First-principles data

With DFT-HSE06, we obtain for CoGe in Pnma a volume per atom of 12.6 Å³ per atom. With PBE0, we obtain for W2YCsO8 in P-3m1 a theoretical energy band gap of 6.96 eV.